First-principles data

| compound | space group | system | method | remark | surface energy per unit area [J m-2] | experimental value |
|---|---|---|---|---|---|---|
| CGeSi2 | P3m1 | (11-20)-oriented surface, 8.7 Å slab | PBE | - | 0.20 | - |
| PdPtSi2 | Pmc2_1 | (010)-oriented surface, 12.1 Å slab | PET-OMAD-S (machine-learned potential) | - | 2.12 | - |
| nickel subsulfide (Ni3S2) | R32 | (0001)-oriented surface, 14.0 Å slab | r2SCAN+rVV10 | doubtful: it includes the strain energy of another functional's geometry | 1.70 | - |
| AgAu | P4/mmm | (101)-oriented surface, 11.7 Å slab | EAM (force field) | - | 0.95 | - |
| CoNbO4 | C2/m | (110)-oriented surface, 3.6 Å slab | PBEsol | - | 0.77 | - |
| L21 MgNi2Sn | - | (110)-oriented surface, 6.5 Å slab | SevenNet-0 (machine-learned potential) | - | 0.85 | - |
| CdHg2SeTe2 | P3m1 | (11-20)-oriented surface, 6.9 Å slab | r2SCAN | - | 0.21 | - |
| aluminum (Al) | - | (110)-oriented surface, 5.7 Å slab | vdW-DF-cx | - | 1.17 | Al (Fm-3m): mean surface energy = 0.98 J/m² (solid-vapor surface) |
| KScO2 | R-3m | (11-20) surface, 4.8 Å film | SevenNet-l3i5 (machine-learned potential) | - | 1.08 | - |
| MnFeNi2 | Pmmm | (110) surface, 4.2 Å film | MEAM (force field) | - | 1.86 | - |
| Cd2SSe | P4/mmm | (110)-oriented surface, 11.0 Å slab | PBEsol | - | 0.31 | - |
| α-zirconium monosilicide | - | (100)-oriented surface, 10.5 Å slab | PET-OMAD-S (machine-learned potential) | - | 2.37 | - |